HSE06-D3(BJ)//r2SCAN+rVV10 run on α-cristobalite SiO2(101) with 4.9 single silanols per nm², reaction O-WF4(OH)* + H2O → O-WF3(OH)2* + HF (co-reactant's ligand exchange; following O-H* + WF6 → O-WF5* + HF and then O-WF5* + H2O → O-WF4(OH)* + HF; the grafted W is bonded to one O of the surface), 1.63 nm² cell (remark: r2SCAN+rVV10 missed its lab check on barriers) finished: intrinsic activation energy (adsorbed state to transition state) = 1.36 eV, barrier height measured from the separated reactants = 0.53 eV, E(TS) − E(adsorbed products) = 0.77 eV
rev-vdW-DF2//r2SCAN+rVV10 run on Ge(110) surface with each topmost Ge atom bonded to one H atom, etch step (*Ge)(*GeH)GeF2 + H2O(g) → (*GeH)GeF2(OH) + *GeH (H2O breaking the Ge-Ge back bond; once the site has reacted with 1 HF), cell area 1.36 nm² (remark: r2SCAN+rVV10 missed its lab check on barriers; a higher saddle may lie on the way; the saddle covers only part of the step) finished: barrier height ΔE‡ above the adsorbed pre-reaction complex = 0.83 eV, energy of the transition state with respect to the infinitely separated reactants = 0.61 eV, Ea,rev = 0.81 eV, overall activation energy (maximum energy increase from any state to any subsequent state) = 0.83 eV